Computed values

Crystal	Space group	Functional	Result
K2BiNbO6	Fm-3m	DFT (r2SCAN)	computed E_g^dir 0.97 eV
Ba5MgSc2Mo2O15	P63/mmc	hybrid DFT (HSE06)	computed E_g^dir 3.08 eV; density 5.94 g/cm3; decomposition energy (negative if stable) 41 meV atom⁻¹
CsMg4P3	P4/mmm	hybrid DFT (HSE06)	computed E_g^dir 2.10 eV
RbNbO3	P4mm	r2SCAN+rVV10	computed E_g^dir 2.82 eV